Calculated properties

According to MACE-MPA-0 (machine-learned potential), intermetallic CrRu$_{2}$ (Pnma) has an E$_{form}$ of 0.09 eV/atom.